Crystal, Symmetry, Functional, Result, experimental value
NiV2O6, P42/mnm, r²SCAN+U shifted to the HSE06 gap, refractive index at 589 nm (across c) 4.00; refractive index at 589 nm (along c) 3.88, -
orthorhombic PuCl₄ (plutonium tetrachloride), "Cmmm, No. 65", r²SCAN+rVV10 shifted to the HSE06 gap, refractive index at 589 nm (along a) 2.24; refractive index at 589 nm (along b) 1.85; refractive index at 589 nm (along c) 2.02, -
orthorhombic Ba₂V₂TeO₁₀, "Pbca, No. 61", r²SCAN shifted to the HSE06 gap, refractive index at 589 nm (along a) 2.11; refractive index at 589 nm (along b) 2.12; refractive index at 589 nm (along c) 2.08, -
Sr2Cu2NpS5, C2/m, r²SCAN shifted to the HSE06 gap, refractive index at 589 nm (nearly perpendicular to the bc plane) 2.71; refractive index at 589 nm (along b) 3.17; refractive index at 589 nm (at 5° from c) 3.62, -
Tl2TcI4Cl2, C2/m, r²SCAN+rVV10 shifted to the HSE06 gap, refractive index at 589 nm (at 52° from a) 2.77; refractive index at 589 nm (at 13° from c) 3.29; refractive index at 589 nm (along b) 3.45, -
monoclinic Ba₂AlGeP, "P2₁/m, No. 11", r²SCAN+rVV10 shifted to the HSE06 gap, refractive index at 589 nm (along b) 3.63; refractive index at 589 nm (at 4° from c) 3.21; refractive index at 589 nm (nearly perpendicular to the bc plane) 3.47, -
triclinic Ni₂CoSbO₆, "P1, No. 1", r²SCAN+U shifted to the HSE06 gap, refractive index at 589 nm (at 45° from b) 2.35; refractive index at 589 nm (at 51° from b) 2.42; refractive index at 589 nm (at 31° from a) 2.75, -
K2SrCdSb2, Pmc21, r²SCAN+rVV10 shifted to the HSE06 gap, refractive index at 589 nm (along a) 4.01; refractive index at 589 nm (along b) 3.58; refractive index at 589 nm (along c) 3.75, -
rhombohedral Li₂PaNpO₆, "R-3, No. 148", r²SCAN shifted to the HSE06 gap, refractive index at 589 nm (across c) 2.08; refractive index at 589 nm (along c) 2.11, -
monoclinic Cs₅Tc₂N₆, "C2/c, No. 15", r²SCAN+rVV10 shifted to the HSE06 gap, refractive index at 589 nm (along b) 2.13; refractive index at 589 nm (along a) 2.35; refractive index at 589 nm (perpendicular to the ab plane) 2.55, -
C12H16MgO8, P21/c, r²SCAN+rVV10 shifted to the HSE06 gap, refractive index at 589 nm (along b) 1.62; refractive index at 589 nm (at 32° from c) 1.66; refractive index at 589 nm (at 29° from a) 1.76, -
rhombohedral Sr₂InUS₆, "R3, No. 146", r²SCAN+rVV10 shifted to the HSE06 gap, refractive index at 589 nm (across c) 2.59; refractive index at 589 nm (along c) 2.57, -
monoclinic C₆H₆AgBF₄N₄, "Pc, No. 7", r²SCAN+rVV10 shifted to the HSE06 gap, refractive index at 589 nm (at 55° from a) 1.52; refractive index at 589 nm (along b) 1.78; refractive index at 589 nm (at 30° from c) 1.85, -
CaBiF5, C2/c, r²SCAN shifted to the HSE06 gap + spin-orbit coupling, refractive index at 589 nm (at 9° from c) 1.57; refractive index at 589 nm (nearly perpendicular to the bc plane) 1.60; refractive index at 589 nm (along b) 1.60, -
monoclinic K₆AlP₃, "P2₁/m, No. 11", r²SCAN+rVV10 shifted to the HSE06 gap, refractive index at 589 nm (along b) 2.48; refractive index at 589 nm (at 4° from c) 2.86; refractive index at 589 nm (nearly perpendicular to the bc plane) 3.09, -
triclinic C₂₆H₂₄Br₂CuN₄O₈, "P-1, No. 2", r²SCAN+rVV10 shifted to the HSE06 gap, refractive index at 589 nm (at 34° from b) 1.63; refractive index at 589 nm (at 38° from c) 1.71; refractive index at 589 nm (at 31° from a) 1.91, -
rhombohedral Bi₂MnPdO₆, "R3, No. 146", r²SCAN+U shifted to the HSE06 gap, refractive index at 589 nm (across c) 3.50; refractive index at 589 nm (along c) 2.66, -
triclinic C₂₁H₁₄BrNO, "P-1, No. 2", r²SCAN+rVV10 shifted to the HSE06 gap, refractive index at 589 nm (at 23° from a) 1.60; refractive index at 589 nm (at 21° from c) 2.38; refractive index at 589 nm (at 5° from b) 2.69, -
CsBiZnF6, P-31c, r²SCAN shifted to the HSE06 gap + spin-orbit coupling, refractive index at 589 nm (across c) 1.57; refractive index at 589 nm (along c) 1.53, -
Pb(HF2)F3, C2/c, r²SCAN+rVV10 shifted to the HSE06 gap, refractive index at 589 nm (along b) 1.56; refractive index at 589 nm (at 10° from c) 1.62; refractive index at 589 nm (at 45° from a) 1.72, -
CoGa2O4, Imma, r²SCAN+U shifted to the HSE06 gap, refractive index at 589 nm (along a) 1.98; refractive index at 589 nm (along b) 2.00; refractive index at 589 nm (along c) 1.98, "CoGa2O4 (spinel, Fd-3m): refractive index = 2.212 (single crystal, at 300 nm, ellipsometry)"
orthorhombic Fr₃TcO₄, "Pmn2₁, No. 31", r²SCAN+rVV10 shifted to the HSE06 gap, refractive index at 589 nm (along a) 1.94; refractive index at 589 nm (along b) 1.98; refractive index at 589 nm (along c) 1.96, -
orthorhombic Cs₈P₂S, "Immm, No. 71", r²SCAN+rVV10 shifted to the HSE06 gap, refractive index at 589 nm (along a) 2.75; refractive index at 589 nm (along b) 2.56; refractive index at 589 nm (along c) 3.82, -
orthorhombic CaAgScS₃, "Cmcm, No. 63", r²SCAN shifted to the HSE06 gap, refractive index at 589 nm (along a) 2.87; refractive index at 589 nm (along b) 2.77; refractive index at 589 nm (along c) 2.84, -
NaBa3NbO6, R-3c, r²SCAN shifted to the HSE06 gap, refractive index at 589 nm (across c) 2.03; refractive index at 589 nm (along c) 2.02, -
orthorhombic BaPdO₂, "Cmcm, No. 63", r²SCAN shifted to the HSE06 gap, refractive index at 589 nm (along a) 2.25; refractive index at 589 nm (along b) 2.12; refractive index at 589 nm (along c) 2.49, -
Na2RuH2F8, C2/m, r²SCAN shifted to the HSE06 gap, refractive index at 589 nm (at 32° from c) 1.52; refractive index at 589 nm (along b) 1.53; refractive index at 589 nm (at 57° from a) 1.53, -
RbPuTe4, P4/nbm, r²SCAN+rVV10 shifted to the HSE06 gap, refractive index at 589 nm (across c) 3.92; refractive index at 589 nm (along c) 2.63, -
C7H9N3O, P21/c, r²SCAN+rVV10 shifted to the HSE06 gap, refractive index at 589 nm (at 24° from c) 1.71; refractive index at 589 nm (at 39° from a) 1.92; refractive index at 589 nm (along b) 2.11, -
rhombohedral Li₄GaRh₃O₈, "R-3m, No. 166", r²SCAN shifted to the HSE06 gap, refractive index at 589 nm (across c) 2.41; refractive index at 589 nm (along c) 2.16, -
monoclinic TlNb(PO₄)₂, "C2/m, No. 12", r²SCAN shifted to the HSE06 gap, refractive index at 589 nm (along b) 1.88; refractive index at 589 nm (at 40° from c) 1.89; refractive index at 589 nm (at 43° from a) 1.93, -
trigonal CsTlTcCl₆, "P-31c, No. 163", r²SCAN+rVV10 shifted to the HSE06 gap, refractive index at 589 nm (across c) 2.00; refractive index at 589 nm (along c) 1.89, -